| Compound | System | Functional | Remark | ΔG_rxn (25 °C, each gas at 1 bar) [eV] | ΔG_rxn (400 °C, each gas at 1 bar) [eV] | ΔG_rxn (900 °C, each gas at 1 bar) [eV] |
|---|---|---|---|---|---|---|
| MgAl₂O₄ (amorphous) | reaction Al-O + HF → Al-F + H-O of one molecule with one Al-O bond, at a representative 1.74 Å Al–O bond, with the attacked Al coordinated by 4 O, and the leaving O by 2 Al and 1 Mg at 94° and 122° to that bond | r2SCAN+rVV10 | this method missed its lab check on reaction energies; a learned potential made the glass; other bonds change too; the search is unsure in glasses with a metal; the molecule falls apart with no barrier; the attacked bond doesn't fully break; includes a lasting rearrangement of the glass | 0.16 | 0.73 | 1.46 |
| amorphous Na2Si2O5 | reaction Na-O + NH3 → Na-NH2 + H-O of one molecule with one Na-O bond, at one 2.27 Å bond picked for a low transition state, with the attacked Na bonded to 4 O, and the leaving O to 1 Si and 3 Na at angles of 88°, 120° and 139° to the bond | r2SCAN+rVV10 | this method missed its lab check on reaction energies; a learned potential made the glass; other bonds change too; the search is unsure in glasses with a metal; includes a lasting rearrangement of the glass | 0.66 | 1.26 | 2.01 |
| La₂O₃ (amorphous) | reaction La-O + NH3 → La-NH2 + H-O of one molecule with one La-O bond, one typical site: 2.34 Å bond, attacked La with 7 O neighbors, leaving O with 4 La neighbors, angles to the bond 96°, 102° and 102° | r2SCAN+rVV10 | this method missed its lab check on reaction energies; a learned potential made the glass; other bonds change too; the search is unsure in glasses with a metal; the attacked bond doesn't fully break | 0.53 | 1.14 | 1.90 |
| H-free amorphous silicon oxycarbide with 9 at.% C (Si₄₂C₁₀O₆₄ model) | reaction Si-O + HBr → Si-Br + H-O of one molecule with one Si-O bond, scission of one 1.67 Å bond chosen for its low-energy product, with 4 O around the attacked silicon and 2 Si subtending 133° at the leaving oxygen | r2SCAN+rVV10 | this method missed its lab check on reaction energies; the glass is a bond-switching model | -0.47 | 0.07 | 0.75 |